Calculated properties

Calculations on the (101) facet of Zr2Si (dizirconium silicide) (space group I4/mcm) (10.3 Å film) with GGA-PBEsol yield a surface energy σ of 2.19 J/m^2.

Calculations on the (10-10) facet of Zr3CN2 (space group P-3m1) (5.6 Å film) with GGA-PBEsol yield a surface energy σ of 2.98 J/m^2.

With GGA-PBEsol, we obtain for the (100) facet of Cu2GeTe3 (copper germanium telluride) (space group Imm2) (4.3 Å film) a surface energy σ of 0.36 J/m^2.

With DFT-LDA, we obtain for the (010) facet of HfNb2TiC4 (space group C2/m) (7.9 Å film) (remark: doubtful: it includes the strain energy of another functional's geometry) a surface energy σ of 3.73 J/m^2.

Measurements on HfC (phase not stated) find a mean surface energy of 2.13 J/m² (1723 K, multiphase equilibrium). With PET-OMat-S (machine-learned potential), we obtain for the (110) facet of B1 hafnium carbide (11.5 Å film) a surface energy σ of 3.35 J/m^2.

With GGA-PBEsol, we obtain for the (010) facet of MgZn2SeTe2 (space group Imm2) (6.4 Å film) a surface energy σ of 0.41 J/m^2.

With PBEsol+U, we obtain for the (0001) facet of Li2MnO2 (space group P-3m1) (10.5 Å film) (remark: doubtful: it includes the strain energy of another functional's geometry) a surface energy σ of 0.59 J/m^2.

Calculations on the (110) surface of Ta2Nb4C3 (space group C2/m) (8.9 Å film) with PET-OMAD-S (machine-learned potential) yield a surface energy σ of 2.99 J/m^2.

With GGA-PBE, we obtain for the (100) facet of CaTa2O6 (calcium metatantalate) (space group P42/mnm) (9.8 Å film) a surface energy σ of 0.72 J/m^2.

With DFT-LDA, we obtain for the (11-20) facet of ordered In0.5Al0.5N (space group R-3m) (9.2 Å film) (remark: doubtful: it includes the strain energy of another functional's geometry) a surface energy σ of 2.05 J/m^2.

With DFT-LDA, we obtain for the (110) facet of Na2CdPb (space group F-43m) (10.6 Å film) (remark: doubtful: it includes the strain energy of another functional's geometry) a surface energy σ of 0.43 J/m^2.

With GGA-PBEsol, we obtain for the (100) facet of TiPdSi2 (space group Pmn21) (5.9 Å film) a surface energy σ of 1.41 J/m^2.